Simulation summary

- Sb2I2F11 in C2: r2SCAN+rVV10 Drude plasma energy ħΩ_p 1.90 eV, square root of the mean-square Fermi velocity 3.33 ×10⁵ m/s, electrical resistivity times electron MFP 76.5 ×10⁻¹⁶ Ω m², minimum plasma energy ħω_p 0.08 eV, maximum plasma energy ħω_p 3.28 eV, resistivity × MFP along the best axis 25.9 ×10⁻¹⁶ Ω m²
- ZrTi5Pd6 in Cmmm: DFT (r2SCAN) number of 4d electrons per zirconium atom in filled states 3.1, occupied Zr 4d band center relative to the Fermi level -2.43 eV, number of 3d electrons per titanium atom in filled states 2.8, occupied Ti 3d band center relative to the Fermi level -1.76 eV, number of 4d electrons per palladium atom in filled states 9.2, occupied Pd 4d band center relative to the Fermi level -3.82 eV
- orthorhombic Sb2Sr2Zn in Cmc21, orthorhombic: r2SCAN+rVV10 elastic modulus c11 87.2 GPa, elastic modulus c12 28.6 GPa, elastic modulus c13 27.4 GPa, elastic modulus c22 65.6 GPa, elastic modulus c23 27.2 GPa, elastic modulus c33 41.3 GPa
- rhombohedral yttrium fluorosulfide in R-3m, rhombohedral: DFT (r2SCAN) average Y Bader charge 2.19 e, average S Bader charge -1.37 e, average F Bader charge -0.82 e
- triclinic C10H4N2S6 in P-1, triclinic: hybrid DFT (HSE06) calculated band gap 1.10 eV
- Zr6CrIn2 in P-62m: DFT (r2SCAN) formation energy -0.18 eV per atom
- Ba3(BO3)Br3 in P-1: r2SCAN+rVV10 shifted to the HSE06 gap long-wavelength refractive index 1.81, high-frequency dielectric constant 3.26, refractive index n (λ = 589 nm) 1.83, long-wavelength refractive-index anisotropy 0.015, optical birefringence at 589 nm 0.016, V-number 41
- monoclinic O6OsRhYb2 in C2/m, monoclinic: DFT (r2SCAN) formation energy -2.10 eV per atom
- rhombohedral Mo4VW8 in R-3m, rhombohedral: DFT (r2SCAN) mean interband ε″ (800–2500 nm) 29
- cubic Mn4S8Zn in F-43m, cubic: DFT (r2SCAN) number of 3d electrons per zinc atom in filled states 10, occupied Zn 3d band center relative to the Fermi level -7.33 eV, number of 3d electrons per manganese atom in filled states 5.2, occupied Mn 3d band center relative to the Fermi level -3.90 eV, number of 3p electrons per sulfur atom in filled states 4.7, occupied S 3p band center relative to the Fermi level -3.62 eV
- Cu2AuPS4 in I-42m: DFT (r2SCAN) average volume of copper atoms by Bader partitioning 13.3 Å³, average volume of gold atoms by Bader partitioning 23.3 Å³, average volume of phosphorus atoms by Bader partitioning 11.5 Å³, average volume of sulfur atoms by Bader partitioning 21.2 Å³
- monoclinic P5SeY6 in C2/m, monoclinic: DFT (r2SCAN) bare Drude plasma energy 3.45 eV, first (lowest) plasmon energy 1.05 eV, photon-energy span of the clear window above the plasmon 0.55 eV, solar absorptance αs (opaque) 64 %, visible transmittance T_vis at a film thickness of 10 nm 44 %, width of the photon-energy range with hyperbolic dispersion 0.00 eV
- MgHfPdAu in F-43m: DFT (r2SCAN) volume per atom 17.7 Å³/atom
- hexagonal Co2SnZr in P63/mmc, hexagonal: DFT (r2SCAN) size of the spin moment per cobalt atom with spin-orbit interaction included 1.45 μB
- La4Ru2Zn3 in C2/m: DFT (r2SCAN) formation energy -0.31 eV per atom
- monoclinic Co3Ga5Mg2 in C2/c, monoclinic: DFT (r2SCAN) number of 3d electrons per cobalt atom in filled states 8.0, occupied Co 3d band center relative to the Fermi level -1.69 eV, number of 4s electrons per gallium atom in filled states 1.2, occupied Ga 4s band center relative to the Fermi level -6.72 eV, number of 4p electrons per gallium atom in filled states 2.5, occupied Ga 4p band center relative to the Fermi level -3.85 eV